Crystal	Space group	Case	Functional	Remark	Result
titanium nitride	Fm-3m	Ar(i) center, minimum-energy configuration, Ar dissolved from the elemental gas	r2SCAN+rVV10 on rescaled r2SCAN geometries	not checked against measurements; the small cell strains the interstitial, raising its energy	E_sol (no ZPE) 14.76 eV; ZPE-corrected solution energy (ZPE from r2SCAN) 14.82 eV
antipolar orthorhombic (Pbca) ZrO2 with Sn on 6.25% of the cation sites and uncompensated vacancies on 3.12% of the O sites	-	stress-free, one quasi-random Zr30Sn2O62 cell	HSE06 on r2SCAN+rVV10 geometries	not checked against measurements	relative energy with respect to the ferroelectric Pca2_1 phase 0.1 meV per formula unit
R3m-phase InGaZnO4 doped on the Zn site at Sb/(Sb + Zn) = 11.1 at.% (1.4×10²¹ Sb atoms/cm³)	-	Ga/Zn layer-ordered crystal, periodic neutral dopants, pristine r2SCAN cell, no SOC	LAK on r2SCAN geometries	not checked against measurements	shift of the valence band maximum on doping, referenced to the host atomic cores -0.160 eV; unfolded spectral weight of the valence band maximum 78 %; percentage contribution of antimony to the valence band maximum (VBM) 0.3 %; change in CBM energy due to doping, with the host atom cores as reference 0.551 eV; Bloch spectral weight of the CB edge 57 %; atom-projected weight of Sb at the conduction band edge E_C 14 %
InSb	F-43m	slip by 1/2[1-10] on (111), in the shuffle set, under 2% compressive biaxial strain in the plane	PBEsol on r2SCAN geometries	not checked against measurements	unstable SFE with both in-plane and out-of-plane relaxation 486 mJ/m²
reaction Ru(C2H5)Cp(CO)2(g) + 5/2 N2H4(g) → Ru(s) + C2H4(g) + 5 HCN(g) + 2 CO(g) + 11/2 H2(g)	-	-	RPBE//rev-vdW-DF2	this method missed its lab check, putting depositions too far uphill	ΔE_elec of reaction 6.73 eV; Gibbs free energy of reaction at 200 °C and 1 bar partial pressure of each gas -1.77 eV; Gibbs free energy of reaction at 300 °C and 1 bar partial pressure of each gas -3.19 eV; Gibbs free energy of reaction at 400 °C and 1 bar partial pressure of each gas -4.61 eV
fcc Cu asymmetric Σ75 grain boundary (3 -4 0)/(2 -11 10) (52.2°) with interstitial S	-	site ranked 45 of 62 by stability with a machine-learned interatomic potential (1 = most stable), 1.04 solute atoms/nm²	r2SCAN + Landauer transport	this method missed its lab check on pure metals' clean boundaries; the solute changed the boundary's structure	RA_doped − RA_clean 0.11 fΩ m²; RA 0.306 fΩ m²; mean electron reflectance 26.3 %; conductance per area from the Landauer formula 0.8607 ×10¹⁵ S/m²
4H-silicon carbide	-	Re(C) center, Wyckoff 2a site with 4 Si neighbours, mean distance 1.89 Å, under the most favourable growth conditions, Δμ_Re = -0.12 eV and Δμ_C = 0 eV relative to the elemental phases	r2SCAN with HSE06 band edges	not converged with the cell's size; not checked against measurements	defect formation energy at the valence band maximum (q = +2) 5.60 eV; defect formation energy at the valence band maximum (q = +1) 6.50 eV; defect formation energy at the valence band maximum (q = 0) 8.43 eV; defect formation energy at the valence band maximum (q = -1) 10.96 eV; defect formation energy at mid-gap 8.07 eV
bare a-HfO2	-	reaction MoO2Cl2 → MoO2Cl* + Cl* (dissociative adsorption), in-plane supercell area of 1.19 nm²	r2SCAN+rVV10	one patch of a glass that a learned potential made	new Mo-O bond length in the product 1.78 Å; new Cl-Hf bond length in the product 2.41 Å